DFT results

Q: What does r²SCAN+rVV10 give for Au1 Cu6 Ge1 (P6̄m2)?
A: The mean atomic volume is 12.6 Å³/atom.

Task: estimate the r²SCAN result for HfP2 (Pnma).
Answer: mean atomic volume 16.4 Å³/atom

Task: estimate the r²SCAN result for Mg3 N1 Y3 (Fd3̄m).
Answer: mean atomic volume 22.5 Å³/atom

Task: estimate the r²SCAN result for Na1 O6 Sr1 Ta2 (Cmmm).
Answer: mean atomic volume 12.6 Å³/atom

Q: What does r²SCAN give for In1 N1 Y2 (Cmcm)?
A: The mean atomic volume is 20.5 Å³/atom.

Q: What does r²SCAN give for Ge2 Ho3 Si3 (P6̄2c)?
A: The mean atomic volume is 20.0 Å³/atom.

Q: What does r²SCAN give for O5 Ta1 U1 (P222₁)?
A: The mean atomic volume is 14.1 Å³/atom.

Task: estimate the HSE06 result for Os1 S1 Sb1 (P2₁/c).
Answer: mean atomic volume 18.3 Å³/atom